Computed values

HSE06 on r2SCAN geometries predicts that an In atom (bonded to 6 O; 2.77 Å from the defect) at interstitial H (charge +1; as a hydroxyl; nearest metals Ga at 2.3 Å, Ga at 2.7 Å, In at 2.8 Å, Zn at 2.9 Å and In at 3.0 Å) in amorphous phase of InGaZnO4 (3 K/ps quench) (remark: such values missed their lab check, which had only other elements; a learned potential made the glass; includes a lasting rearrangement of the glass) has a ¹¹⁵In C_Q of -204 MHz.